DFT results

* W2B3 (Imm2): r²SCAN incompressibility 342 GPa
* monoclinic Fe3Ni6Zn (P2_1/m): r²SCAN incompressibility 190 GPa
* triclinic AgCu8Mg16In7Se32 (P1): r2SCAN+rVV10 incompressibility 55 GPa
* tetragonal Ni47Ge16As (I4/mmm): r²SCAN incompressibility 210 GPa
* CoAlSi (F-43m): r²SCAN incompressibility 160 GPa
* Ca16Cr15SeO48 (P-1): r2SCAN+U incompressibility 189 GPa
* trigonal Cd3In2S6 (P3m1): r2SCAN+rVV10 incompressibility 68 GPa
* tetragonal Sr8Al11NbO24Se2 (P-4): r²SCAN incompressibility 79 GPa